Simulation summary

Task: estimate the r2SCAN result for the (312) facet of AgCsI<sub>2</sub> in I4/mcm.
Answer: surface formation energy 0.1 J m⁻²

Task: estimate the r²SCAN+rVV10 result for the (100) facet of rock-salt lead(II) selenide.
Answer: surface formation energy 0.4 J m⁻²

Task: estimate the r2SCAN result for the (100) facet of Ni<sub>2</sub>Fe<sub>6</sub>N in P4/mmm.
Answer: surface formation energy 2.0 J m⁻²

Task: estimate the r²SCAN+rVV10 result for the (110) facet of PbSr<sub>2</sub>TeSe<sub>2</sub> in I4/mmm.
Answer: surface formation energy 0.4 J m⁻²

Task: estimate the r2SCAN result for the (301) facet of ThBeN<sub>2</sub> in I-42d.
Answer: surface formation energy 0.2 J m⁻²

Q: What does r²SCAN+rVV10 give for the (210) facet of Cu<sub>3</sub>PSe<sub>2</sub>S<sub>2</sub> in Pmn2<sub>1</sub>?
A: The surface formation energy is 0.5 J m⁻².

Task: estimate the r²SCAN+rVV10 result for the (10-14) facet of GeTe (germanium monotelluride) in R3m.
Answer: surface formation energy 0.4 J m⁻²

Q: What does r2SCAN give for the (100) facet of TiLi<sub>3</sub>N<sub>2</sub> in Ia-3 (remark: perhaps lowered by a distortion)?
A: The surface formation energy is 0.7 J m⁻².

Task: estimate the r2SCAN result for the (111) facet of Fe<sub>3</sub>GeH in Pm-3m.
Answer: surface formation energy 1.2 J m⁻²

Q: What does PBEsol give for the (321) facet of Ru<sub>4</sub>Ta<sub>3</sub>Ge in Im-3m?
A: The surface formation energy is 1.9 J m⁻².

Q: What does r2SCAN give for the (02-21) surface of LiSbF6 in R-3?
A: The surface formation energy is 0.3 J m⁻².

Task: estimate the r2SCAN result for the (111) surface of Mn2FeRu in I4/mmm.
Answer: surface formation energy 2.3 J m⁻²

Task: estimate the r²SCAN+rVV10 result for the (101) facet of BiHgNa in Pnma (remark: perhaps lowered by a distortion).
Answer: surface formation energy 0.4 J m⁻²

Q: What does r2SCAN give for the (301) facet of Al<sub>2</sub>BeY<sub>2</sub>O<sub>7</sub> in P-42<sub>1</sub>m?
A: The surface formation energy is 1.4 J m⁻².

Task: estimate the r2SCAN result for the (11-20) facet of Al<sub>2</sub>Ru<sub>3</sub>MnZr<sub>6</sub>O<sub>2</sub> in R-3m.
Answer: surface formation energy 1.9 J m⁻²

Q: What does r²SCAN+U give for the (100) facet of Fe<sub>2</sub>NaSbO<sub>6</sub> in Pbcm?
A: The surface formation energy is 0.9 J m⁻².

Task: estimate the r2SCAN result for the (10-14) facet of Al<sub>2</sub>Fe<sub>4</sub>O<sub>9</sub> in P-3c1.
Answer: surface formation energy 1.5 J m⁻²

Q: What does r2SCAN give for the (010) facet of SbO<sub>2</sub> (diantimony tetroxide) in C2 (remark: may be polar)?
A: The surface formation energy is 0.6 J m⁻².

Task: estimate the r2SCAN result for the (001) facet of Zr<sub>2</sub>CuAgN<sub>2</sub>S<sub>2</sub> in Pm.
Answer: surface formation energy 0.4 J m⁻²

Q: What does r2SCAN give for the (001) surface of Li2O in Pnma?
A: The surface formation energy is 0.7 J m⁻².

Task: estimate the r2SCAN result for the (112) facet of MnLaSiB<sub>3</sub> in I4/mmm.
Answer: surface formation energy 1.6 J m⁻²

Task: estimate the r2SCAN result for the (001) facet of FeMn<sub>2</sub>S<sub>3</sub> in I4/mmm.
Answer: surface formation energy 0.4 J m⁻²

Task: estimate the r2SCAN result for the (100) facet of BiTlRbF<sub>6</sub> in P2<sub>1</sub>/c (remark: may be polar).
Answer: surface formation energy 1.2 J m⁻²

Q: What does r2SCAN give for the (01-15) facet of WBeN<sub>2</sub> in R3m (remark: may be polar)?
A: The surface formation energy is 2.9 J m⁻².